With harmonic phonons (r2SCAN+U, with PBEsol+U's Born charges), we obtain for Cu6CrO8 (Fm-3m) (element: Cr) a root-mean-square displacement of Cr along one axis at 0 K by r2SCAN+U of 0.0385 Å and a root-mean-square displacement of Cr along one axis at 298 K by r2SCAN+U of 0.066 Å.